First-principles data

Q: What does r2SCAN meta-GGA give for the 193Ir Mössbauer spectrum of Sr2Ir4GaGe3 (space group P-4m2)?
A: The mean isomer shift against Ir metal is 0.21 mm/s.

Q: What does r2SCAN meta-GGA give for La9Al3O2 (space group P-3m1)?
A: The plasma frequency is 2.86 eV, the rms Fermi velocity is 3.71 ×10⁵ m/s, the resistivity times mean free path is 23.4 ×10⁻¹⁶ Ω m², the lowest plasma frequency is 2.75 eV, the highest plasma frequency is 3.08 eV and the resistivity times mean free path along best axis is 19.9 ×10⁻¹⁶ Ω m².

Q: What does r2SCAN+rVV10 give for Rb3Na2CuP2 (space group P6_3/mmc)?
A: The electrons per atom (filled shells, Rb 4p) is 6.0, the band centre from the valence band top (filled shells, Rb 4p) is -12.23 eV, the electrons per atom (filled shells, Cu 3d) is 9.8, the band centre from the valence band top (filled shells, Cu 3d) is -2.28 eV, the electrons per atom (filled shells, P 3p) is 4.7 and the band centre from the valence band top (filled shells, P 3p) is -1.29 eV.

Task: estimate the r2SCAN meta-GGA result for Y3Rh2Ge3 (space group Cmcm).
Answer: colour CIELAB (L*) 72, colour CIELAB (a*) 3, colour CIELAB (b*) 0.00 and colour CIELAB (C*) 3

Q: What does r2SCAN meta-GGA give for CoNi (space group C2/m)?
A: The wavelength (dip in reflectance) is 540 nm and the reflectance (dip in reflectance) is 60 %.

Task: estimate the HSE06 hybrid DFT result for BaSrBiMgO6 (space group F-43m).
Answer: sizes of the largest moments within atomic spheres (O) 0.18 μB

Task: estimate the GW (G0W0@r2SCAN) result for murdochite-type Mg6MnO8.
Answer: computed least direct gap 5.35 eV, computed band gap with spin-orbit coupling 5.31 eV, quasiparticle weight at valence top 0.74 and quasiparticle weight at conduction bottom 0.75

Q: What does r2SCAN meta-GGA give for Ti2Co2RhIrAl2 (space group P-4m2)?
A: The states at Fermi level with spin-orbit coupling is 0.30 per eV per atom and the cohesive energy with spin-orbit coupling is 5.54 eV/atom.

Q: What does r2SCAN+rVV10 shifted to the HSE06 gap give for Ba3CeMgS6 (space group R-3c)?
A: The computed onset above band gap is 0.00 eV, the onset of direct absorption at 10 per μm is 2.57 eV, the direct absorption at 589 nm is 0.00 per μm and the efficiency of an ideal solar cell 0.5 μm thick by direct absorption is 18.1 %.

Q: What does r2SCAN meta-GGA give for ZrTiCSb (space group P-3m1)?
A: The computed band gap is 0.00 eV.

Task: estimate the r2SCAN+rVV10 result for C24H28B2N16O2Sr (space group P-1).
Answer: elastic constant (C11) 16.1 GPa, elastic constant (C12) 8.1 GPa, elastic constant (C13) 12.4 GPa, elastic constant (C22) 19.4 GPa, elastic constant (C23) 11.5 GPa and elastic constant (C33) 27.0 GPa

Task: estimate the r2SCAN meta-GGA result for Mn3Co2RuAs3 (space group Amm2).
Answer: magnetisation 1.19 T and spin polarisation at Fermi level 13 %

Task: estimate the r2SCAN+rVV10 result for Ba2La3Se6 (space group C2/m).
Answer: reflectance (450 nm) 21 %, reflectance (550 nm) 15 %, reflectance (633 nm) 13 % and reflectance (650 nm) 13 %

Q: What does r2SCAN+U+rVV10 give for RbMgMnCl5 (space group C2/c)?
A: The nearest neighbours (Mn–Cl) is 2.36 Å, the nearest neighbours (Mg–Cl) is 2.41 Å and the nearest neighbours (Rb–Cl) is 3.18 Å.

Q: What does r2SCAN meta-GGA give for Ti2Pt2SnSi (space group Pm)?
A: The electrons per atom (filled shells, Sn 5p) is 3.1, the band centre from the valence band top (filled shells, Sn 5p) is -2.90 eV, the electrons per atom (filled shells, Si 3p) is 3.1 and the band centre from the valence band top (filled shells, Si 3p) is -3.07 eV.

Task: estimate the r2SCAN shifted to the HSE06 gap result for Na3WO3F3 (space group R3).
Answer: refractive index at 589 nm (across c) 1.71 and refractive index at 589 nm (along c) 1.56